DFT results

We ran r²SCAN on the MoTiV2 (110) surface (Fm-3m) (4.3 Å slab) and found that its specific surface energy is 2.38 J m⁻².
We ran GGA-PBEsol on the In2MoO8Sn (100) surface (Cmmm) (10.0 Å slab) and found that its specific surface energy is 1.78 J m⁻².
When the CaINSr (11-20) surface (R-3m) (7.7 Å slab) is calculated with GGA-PBEsol, the specific surface energy is 0.53 J m⁻².
We ran r2SCAN+rVV10 on the (11-20) surface of LaIrCoO6 (P312) (7.6 Å film) (remark: doubtful: it includes the strain energy of another functional's geometry) and found that its specific surface energy is 1.53 J m⁻².
When the BaFe2O6Sr2 (101) surface (I4/mmm) (3.8 Å slab) is calculated with GGA-PBEsol (remark: not the ground state), the specific surface energy is 0.77 J m⁻².
We ran r²SCAN on the Co7Cu (100) surface (Imm2) (4.9 Å slab) and found that its specific surface energy is 2.44 J m⁻².
We ran r2SCAN+rVV10 on the AgCoLa2 (110) surface (P21/m) (10.3 Å slab) and found that its specific surface energy is 0.97 J m⁻².
When the (10-10) surface of Pb4S2SeTe (R-3m) (5.0 Å film) is calculated with SOGGA (remark: doubtful: it includes the strain energy of another functional's geometry), the specific surface energy is 0.36 J m⁻².
We ran HISS on the (101) surface of Mg4GaSn (P4/mmm) (15.2 Å film) (remark: doubtful: it includes the strain energy of another functional's geometry) and found that its specific surface energy is 0.58 J m⁻².
We ran GGA-PBEsol on the (100) surface of BaMnFeAs2 (I-4m2) (7.9 Å film) (remark: doubtful) and found that its specific surface energy is 1.08 J m⁻².
We ran PET-OMAD-S (machine-learned potential) on the (001) surface of Ta3Al2C (P4132) (7.0 Å film) and found that its specific surface energy is 2.93 J m⁻².
We ran r2SCAN+SOC on the NbW (100) surface (P4/nmm) (11.3 Å slab) and found that its specific surface energy is 2.84 J m⁻².
We ran GGA-PBEsol on the H5NiSr2 (100) surface (I4mm) (7.8 Å slab) and found that its specific surface energy is 0.75 J m⁻².
We ran LDA on the I6Rb2Re (111) surface (Fm-3m) (19.4 Å slab) (remark: not the ground state; doubtful: it includes the strain energy of another functional's geometry) and found that its specific surface energy is 0.09 J m⁻².
We ran r²SCAN on the ordered Rb0.2Na0.8I (100) surface (C2/m) (13.4 Å slab) and found that its specific surface energy is 0.21 J m⁻².
When the (11-20) surface of Ge2Si7C (R3m) (3.7 Å film) is calculated with vdW-DF (remark: doubtful: it includes the strain energy of another functional's geometry), the specific surface energy is 0.80 J m⁻².